Calculated properties

r2SCAN+SOC gives Ru2InPb3 (space group Fmmm) (remark: doubtful: the cell and its end members may not have kept one structure) a RuIn₂–RuPb₂ mixing energy (P4/mmm endmembers as reference) of 17.89 meV atom⁻¹.